When ScRh3O6 (C2/m) is calculated with r²SCAN, the mass per unit volume is 6.54 g/cc and the atomization energy per atom is 5.29 eV per atom.
When MgCrMoO4 (Imma) is calculated with r²SCAN+U, the E_form is -2.4 eV per atom.
We ran r²SCAN+rVV10 on ReCuAl (P4/nmm) and found that its largest principal value of the plasma frequency tensor is 5.10 eV and its plasma frequency anisotropy (ωp,max − ωp,min) is 3.52 eV.
When RbLiPb2Te3 (R3m) is calculated with r²SCAN+rVV10, the ε(0) is 24.
We ran r²SCAN+rVV10 on ThTaN3 (R-3c) and found that its mean atomic volume is 13 Å3/atom.
We ran GGA-PBEsol on Sc2RhO2 (I4/mmm) and found that its mean atomic volume is 14 Å3/atom.
When TlNi2S3 (P-3m1) is calculated with r²SCAN+rVV10, the mass per unit volume is 6.25 g/cc, the energy relative to the most stable decomposition products is -8 meV/atom and the atomization energy per atom is 4.06 eV per atom.
When LiI3 (P-62m) (NM calculation) is calculated with r²SCAN+D4, the mass per unit volume is 4.14 g/cc and the DOS at the Fermi level is 0.033 per eV per atom.
We ran r²SCAN on Ba2NiO3 (Immm) and found that its mass per unit volume is 6.39 g/cc, its energy relative to the most stable decomposition products is 40 meV/atom and its atomization energy per atom is 5.13 eV per atom.
When YbRhH3 (Pm-3m) (element: Rh) is calculated with PBEsol, harmonic, the PBEsol rms displacement of Rh along one axis at 0 K is 0.0363 Å and the PBEsol rms displacement of Rh along one axis at 298 K is 0.075 Å.
When Pt4Se2SCl2 (I-4m2) is calculated with r²SCAN with spin-orbit coupling, the r²SCAN spin-splitting energy ΔE at the CBM is 10 meV, the r2SCAN spin splitting at the valence band maximum is 13 meV, the VBM k-linear spin-splitting strength (r2SCAN+SOC) is 0.36 eV Å and the valley splitting Δv of the valence band edge at the r²SCAN level is 0.000 meV.
We ran HSE on Pd2GeSiSe2 (Pc) and found that its theoretical minimum direct band gap is 0.73 eV.